Compound, Symmetry, System, Functional, Remark, Mode-averaged phonon-defect scattering rate at ν = 0.5 THz [ns⁻¹], Mode-averaged phonon-defect scattering rate at ν = 1 THz [ns⁻¹], Mode-averaged phonon-defect scattering rate at ν = 1.5 THz [ns⁻¹]
ZnInGaO4, #160, "erbium incorporated on the zinc sublattice, ordered approximant, net defect charge +1 e, 1×10²⁶ defects/m³, e-ph scattering omitted", HSE06 (partly with r2SCAN force constants) + T-matrix and Boltzmann transport, "the same calculation in r2SCAN missed its lab check on dopants that give free carriers; the defect's scattering is probably a little low; the real, disordered material conducts heat much less well", 0.045, 0.93, 12